First-principles data

HISS predicts that La at the Hf position (La_Hf) in monoclinic hafnium dioxide (total spin moment of 3 μB in the +2 charge state and 2 μB in the +1 charge state) (remark: the same atoms are lower as another defect; such values missed their lab check) has a 1D effective phonon energy ħΩ, charge +2, +2/+1 CCD of 26 meV, a reorganization energy in charge state +1, from the optimized geometry of charge state +2 of 1.48 eV, a Huang–Rhys factor S for relaxation in charge state +1 from the geometry of charge state +2 of 46, a 1D effective phonon energy ħΩ, charge +1, +2/+1 CCD of 28 meV and a photoluminescence linewidth at 0 K for recombination of a conduction-band electron with the defect in charge state +2 of 0.55 eV.